Within r2SCAN ΔSCF on r2SCAN+rVV10 geometries, a C atom (bonded to 3 H and Si; one of 2 alike) of intact adsorbed SiMe2(NMe2)2 on clean m-HfO2(001) (adsorbate coverage of 0.95 per nm²) (remark: its lab check passed, but had no case like this; the surface is metastable, as it has a lower form; a bond of the surface opens) is found to have a core-level C 1s binding energy (from the vacuum level of the adsorbate-free surface, calibrated to one measured line) of 289.99 eV. A C atom (in C3H9O2Si; bonded to 3 H and Si) of the adsorbed product of the step O-H* + SiMe(OMe)3 → O-SiMe(OMe)2* + MeOH on SiO2(101) (α-cristobalite, single SiOH: 4.9 nm⁻²) (adsorbate coverage of 0.61 per nm²) was studied in r2SCAN ΔSCF on r2SCAN+rVV10 geometries (remark: its lab check passed, but had no case like this; the product may have lower forms), where its core-level C 1s binding energy (from the vacuum level of the adsorbate-free surface, calibrated to one measured line) equals 290.55 eV.